Computed values

When AuNiPt4 (P4/mmm, tetragonal) is calculated with r2SCAN, the 450 nm reflectance is 63 %, the 550 nm reflectance is 68 %, the 633 nm reflectance is 73 % and the 650 nm reflectance is 73 %.
We ran r2SCAN on In3Pt4SbSr2 (P-4m2, tetragonal) and found that its 450 nm reflectance is 54 %, its 550 nm reflectance is 65 %, its 633 nm reflectance is 69 % and its 650 nm reflectance is 70 %.